Calculated properties

[LDA] Pd2NiPt3Si4 (#38) (remark: doubtful: it includes the strain energy of another functional's geometry): mixing enthalpy with respect to P4/mbm PdNi2Si2 and P4/mbm PdPt2Si2 = 16.79 meV per atom